{"formula": "bare Ru(0001) versus AlN(0001), with NH2 on three in four of the top Al atoms and NH3 on the rest", "case": "initial uptake of tricarbonyl(trimethylenemethane)ruthenium after the inhibitor butanal (100 Pa; a layer with a one-molecule gap in each cell wherever it stays), precursor at 10 Pa", "xc": "transition-state theory on rev-vdW-DF2//r2SCAN+rVV10 (no better than guessing on published processes)", "remark": "this method missed its lab check on sticking probabilities; first steps on ideal surfaces, not a film's selectivity; this approach missed its lab check on selectivity; uptake on AlN is rough; uptake on Ru(0001) is rough", "log10 of the uptake selectivity for Ru(0001) over AlN (ratio of rates) at 150 °C": 16.2, "log10 of the uptake selectivity for Ru(0001) over AlN (ratio of rates) at 250 °C": 13.1, "log10 of the uptake selectivity for Ru(0001) over AlN (ratio of rates) at 350 °C": 11.0}